Calculated properties

At the r2SCAN+DMFT at 600 K with a fixed double counting level, Mn3FeSi4 (R3) (double counting: fixed, bands: r2scan, kelvin: 600) shows an electrons' thermal conductivity at 600 K by DMFT of 7.19 W/(m K).